When the point defect Cr_B in zinc-blende boron nitride (total magnetization (μB): 3 for q = 0, 4 for q = -1) is calculated with r2SCAN meta-GGA (remark: this method missed its lab check), the acceptor ionization energy (0/1−) is 3.90 eV and the charge-state transition level (0/1−) under the CBM is 1.10 eV.
We ran dielectric-dependent range-separated hybrid r2SCAN on Ge on Te's site in free-standing monolayer 2H-MoTe2 (remark: a charge is only barely stable; such values missed their lab check) and found that its charge-state transition level (1+/0) referenced to the VBM is 0.11 eV, its donor ionization energy (1+/0) is 1.80 eV and its ε(+1/0) vs. vacuum is -5.29 eV.
When the point defect P_S in Zn₄SeS₃ [#215] (alloy with ordered site occupancies) is calculated with HSE06 hybrid DFT (remark: the host's gap may be too narrow; not checked against measurements), the acceptor ionization energy (0/1−) is 0.77 eV and the charge-state transition level (0/1−) under the CBM is 2.27 eV.
When the point defect Fe_Pb in lead zirconate titanate 50/50 [#160] (substitutional site 3a, coordination number 9 with O ligands, mean bond length at the site 2.77 Å) is calculated with HSE06 hybrid DFT (remark: not converged with the cell's size; a lower state may be missing; less sure for a partly filled d or f shell; a charge may not be stable; the carriers may be the host's own; the host's gap is unsure; this method missed its lab check), the charge-state transition level (1−/2−) referenced to the VBM is 3.26 eV and the charge-state transition level (1−/2−) under the CBM is 0.66 eV.
We ran HSE06 hybrid DFT on interstitial Pd in Al4Sb3As [P-43m] (an ordered alloy) (remark: a lower state may be missing; spin-orbit coupling matters here, and is left out; less sure for a partly filled d or f shell; a charge may not be stable; this method missed its lab check) and found that its charge-state transition level (1+/0) referenced to the VBM is 0.11 eV and its donor ionization energy (1+/0) is 1.31 eV.
We ran HISS on a P_N-Ca_Ga pair in hexagonal gallium mononitride (total magnetic moment 1 μB for q = +2 and 0 μB for q = +1, metastable configuration at q = +1) (remark: it has rearranged away from the named sites; one charge is never the lowest (negative U); this method missed its lab check) and found that its charge-state transition level (2+/1+) referenced to the VBM is 1.12 eV and its charge-state transition level (2+/1+) under the CBM is 2.94 eV.
We ran G0W0@r2SCAN + r2SCAN relaxation energies on interstitial Pt in CaF2 [Fm-3m] (remark: a lower state may be missing; the guest may have taken a host atom's site; spin-orbit coupling matters here, and is left out; less sure for a partly filled d or f shell; an unsure finite-size correction; the carriers may be the host's own; a charge may not be stable; the host's gap may be too narrow; not converged with the cell's size; not checked against measurements) and found that its charge-state transition level (4+/3+) referenced to the VBM is 2.79 eV.
We ran HSE06 hybrid DFT on a V_Al-Sc_Al pair in wurtzite aluminium nitride [#186] (lowest-energy structure taken separately for each charge) (remark: not checked against measurements) and found that its charge-state transition level (2−/3−) referenced to the VBM is 2.80 eV, its d(E_T − E_V)/dp, -2/-3 level is 6 meV/GPa and its linear pressure coefficient of E_CBM − ε(-2/-3) is 38 meV/GPa.